Calculated properties

At the SCAN+rVV10 level, Ti₃Co₂Cu₂Al (#25) (remark: doubtful: it includes the strain energy of another functional's geometry) shows an enthalpy of formation of -0.2 eV atom⁻¹.
At the DFT-LDA level, CsCdBiBr₆ (#149) shows an enthalpy of formation of -1.3 eV atom⁻¹.
At the DFT (PBEsol) level, Cu2MnSiS3Se (Cm) shows an enthalpy of formation of -0.4 eV atom⁻¹.
According to r2SCAN+rVV10, Mg₃Pd₃P₄ (#215) (remark: doubtful: it includes the strain energy of another functional's geometry) has an enthalpy of formation of -0.4 eV atom⁻¹.
At the vdW-DF3-opt2 level, Nb₂AgTe₄ (#156) shows an enthalpy of formation of -0.3 eV atom⁻¹.
At the DFT (PBEsol) level, LaRhP (P63/mmc) shows an enthalpy of formation of -1.3 eV atom⁻¹.
At the vdW-DF-C09 level, VSn2Se6 (C2/m) (remark: doubtful: it includes the strain energy of another functional's geometry) shows an enthalpy of formation of -0.4 eV atom⁻¹.
At the PET-OMAD-S (machine-learned potential) level, SnHg₄S₅ (#156) shows an enthalpy of formation of -0.2 eV atom⁻¹.
According to r2SCAN+rVV10+SOC, Rb3NbSe2Te2 (Fmm2) has an enthalpy of formation of -1.1 eV atom⁻¹.
At the r2SCAN meta-GGA level, Y4SSe5 (C2/m) shows an enthalpy of formation of -2.2 eV atom⁻¹.
At the PET-MAD-S 1.6 (machine-learned potential) level, La₂Pt₄InPb₃ (#115) shows an enthalpy of formation of -0.7 eV atom⁻¹.
At the PET-OMat-S (machine-learned potential) level, In₂Ga₂SbTe₃ (#44) shows an enthalpy of formation of -0.2 eV atom⁻¹.
According to PET-OMat-S (machine-learned potential), K₂HfCu₂S₄ (#12) has an enthalpy of formation of -1.1 eV atom⁻¹.
According to DFT (PBEsol), BaCuAs (#109) has an enthalpy of formation of -0.7 eV atom⁻¹.
At the r2SCAN meta-GGA level, Cr3Si-type Nb₃Pt shows an enthalpy of formation of -0.5 eV atom⁻¹.
According to DFT (PBEsol), WCr₄ (#87) has an enthalpy of formation of 0.1 eV atom⁻¹.
According to r2SCAN+rVV10, Cs₃NaNb₄O₁₂ (#229) has an enthalpy of formation of -2.6 eV atom⁻¹.
At the DFT (PBEsol) level, Pd3V2S8 (P-3m1) (remark: doubtful: it includes the strain energy of another functional's geometry) shows an enthalpy of formation of -0.6 eV atom⁻¹.
At the HSE06+D3(BJ) level, PbH₃BCl₅NSi (#11) (remark: doubtful: it includes the strain energy of another functional's geometry) shows an enthalpy of formation of -0.6 eV atom⁻¹.
At the r2SCAN meta-GGA level, Pb4ZnS4Se (R3m) shows an enthalpy of formation of -0.5 eV atom⁻¹.
At the DFT (PBEsol) level, Y₂Au₃Si (#25) shows an enthalpy of formation of -0.8 eV atom⁻¹.
At the HSE06 hybrid DFT level, MnAl₆Sn₂ (#189) (remark: doubtful: it includes the strain energy of another functional's geometry) shows an enthalpy of formation of 0.2 eV atom⁻¹.
According to RPA@r2SCAN, NbMo₂S₃Se₃ (#156) has an enthalpy of formation of -0.9 eV atom⁻¹.
At the HSE06 hybrid DFT level, Bi₃SbS₃ (#11) shows an enthalpy of formation of -0.2 eV atom⁻¹.